Computed values

r2SCAN+rVV10 predicts that Fm-3m LiCl(100) on Fm-3m CsF(110), fit 2 has a work of separation of 0.316 J/m², a shortest distance across of 1.75 Å and an interface dipole of 0.857 eV.
r2SCAN+rVV10 predicts that Cu3Au(110) covered by Rh(110), lattice match 3 has a work of separation of 4.85 J/m², a shortest distance across of 2.57 Å and a contact potential of 0.151 eV.
r2SCAN+rVV10 predicts that CuInSe2(101) covered by FeP2(010) has a work of separation of 0.787 J/m², a shortest distance across of 2.23 Å and an interface dipole of 0.325 eV.
r2SCAN+rVV10 predicts that R-3m PdCoO2(0001) on Fm-3m K2Te(111) (remark: this method failed a lab check: work of separation) has a work of separation of 1.43 J/m².
r2SCAN+rVV10 gives GdNbO4(110) covered by LiCl(100) a work of separation of 0.900 J/m², a shortest distance across of 1.86 Å and an interface dipole of 1.92 eV.
r2SCAN+rVV10 gives As2Te3(001) covered by Mg2Sn(111) a work of separation of 0.618 J/m², a shortest distance across of 2.66 Å and an interface dipole of -1.18 eV.
r2SCAN+rVV10 predicts that In2O3(100) covered by TaC(100) (remark: this method failed a lab check: work of separation) has a work of separation of 1.30 J/m².
r2SCAN+rVV10 predicts that InSe(0001) [P63/mmc] covered by GaS(0001) has a work of separation of 0.207 J/m², a shortest distance across of 3.60 Å and an interface dipole of -0.0481 eV.
r2SCAN+rVV10 predicts that P63/mmc Ti2InN(0001) on R-3m KLaTe2(0001) (remark: this method failed a lab check: work of separation) has a work of separation of 0.274 J/m².
r2SCAN+rVV10 gives CaH2(011) covered by FeCo(110) (remark: this method failed a lab check: work of separation) a work of separation of 1.63 J/m².
r2SCAN+rVV10 gives P63mc PbI2(0001) [4H polytype] on P-31m InSiTe3(0001) a work of separation of 0.178 J/m², a shortest distance across of 3.85 Å and an interface dipole of -0.0173 eV.
r2SCAN+rVV10 predicts that NdSb(100) covered by LaS(100) has a work of separation of 0.896 J/m², a shortest distance across of 3.26 Å and a contact potential of -1.91 eV.
r2SCAN+rVV10 gives GaGeTe(0001) covered by SnS(100) a work of separation of 0.282 J/m², a shortest distance across of 3.66 Å and an interface dipole of 0.0822 eV.
r2SCAN+rVV10 predicts that MgSe(100) covered by SrCaSn(100) has a work of separation of 0.440 J/m², a shortest distance across of 2.88 Å and an interface dipole of -0.592 eV.
r2SCAN+rVV10 predicts that R-3m PdCoO2(01-15) on C2/m Nb2Se(001) has a work of separation of 2.57 J/m², a shortest distance across of 2.08 Å and a contact potential of 0.548 eV.
r2SCAN+rVV10 gives AgAuF4(101) covered by Au(100) (remark: this method failed a lab check: work of separation) a work of separation of 1.17 J/m².
r2SCAN+rVV10 predicts that InPO4(010) covered by Ru(0001) (remark: this method failed a lab check: work of separation) has a work of separation of 1.50 J/m².
r2SCAN+rVV10 predicts that La4Ti3O12(0001) covered by ZnF2(101) has a work of separation of 0.937 J/m², a shortest distance across of 1.95 Å and an interface dipole of 1.48 eV.
r2SCAN+rVV10 predicts that Pm-3m PrCd(110) on Fm-3m CaF2(110) (remark: this method failed a lab check: work of separation) has a work of separation of 1.22 J/m².
r2SCAN+rVV10 gives LaYO3(001) covered by AlSb(110) a work of separation of 1.89 J/m² and a shortest distance across of 1.79 Å.
r2SCAN+rVV10 gives the rock salt-structured ZrN(110)–V(110) interface a work of separation of 4.33 J/m², a work of adhesion (at most twice the metal's surface energy) of 4.33 J/m², a contact angle of 61.3 degrees and a spacing of 1.88 Å.
r2SCAN+rVV10 gives PdSe2(001) covered by MoSe2(0001) a work of separation of 0.347 J/m², a shortest distance across of 3.36 Å and an interface dipole of 0.0168 eV.
r2SCAN+rVV10 predicts that Bi2O2Se(101) covered by CaCN2(01-12) has a work of separation of 0.460 J/m², a shortest distance across of 2.52 Å and an interface dipole of 0.00629 eV.
r2SCAN+rVV10 predicts that tetragonal PbTiO3(100) covered by AlGaAs2(001) [zincblende (100)] has a work of separation of 1.21 J/m², a shortest distance across of 1.88 Å and an interface dipole of 0.625 eV.
r2SCAN+rVV10 predicts that CdF2(110) covered by Ru(10-11) (remark: this method failed a lab check: work of separation) has a work of separation of 1.47 J/m².
r2SCAN+rVV10 predicts that TbN(100) covered by YN(100) has a work of separation of 2.68 J/m², a shortest distance across of 2.44 Å and an interface dipole of -0.0171 eV.
r2SCAN+rVV10 predicts that the HfO2(100) (polar orthorhombic hafnia type)–Ni(001) interface (remark: this method failed a lab check: a work of adhesion's change between two substrates) has a work of separation of 1.78 J/m², a work of adhesion (at most twice the metal's surface energy) of 1.78 J/m² and a contact angle of 113 degrees.
r2SCAN+rVV10 gives P3121 AlPO4(10-10) on Pca21 ZrO2(210) a work of separation of 1.29 J/m², a shortest distance across of 1.70 Å and an interface dipole of 1.12 eV.
r2SCAN+rVV10 gives the Al-terminated 211 MAX-structured Ti2AlC(0001)–Cr(110) interface a work of separation of 3.43 J/m², a work of adhesion (at most twice the metal's surface energy) of 3.43 J/m² and a spacing of 2.15 Å.
r2SCAN+rVV10 predicts that Im-3m Cs(110) on Im-3m V(110) has a work of separation of 1.00 J/m², a shortest distance across of 3.50 Å and a contact potential of -2.80 eV.
r2SCAN+rVV10 predicts that GaSb(110) covered by Mo2B(101) (remark: this method failed a lab check: work of separation) has a work of separation of 2.67 J/m².
r2SCAN+rVV10 gives Er(10-10) covered by TiN(100), lattice match 3 a work of separation of 2.32 J/m², a shortest distance across of 2.28 Å and a contact potential of -0.712 eV.